First-principles data

Compound & Case & Method & Remark & O-H bond length in the transition state (breaking bond) [Å] & abs(ν$_{imag}$) at the TS, rigid slab [cm⁻¹] & net adsorbate charge at the transition state from Bader analysis [e] & Zero-point energy correction to the forward activation energy [eV] \\
\hline
bond-breaking step CH$_3$OH* → CH$_3$O* + hydrogen adatom on molybdenum (321) with a preadsorbed CO density of 9.0 nm⁻² & 1.11 nm² of surface per periodic cell & rev-vdW-DF2 & the layer has a lower arrangement that the search missed; the layer rearranges into a higher form than its reference, and a lower one may exist; the search may have missed a lower arrangement of the layer & 1.25 & 1326 & -0.28 & -0.19 \\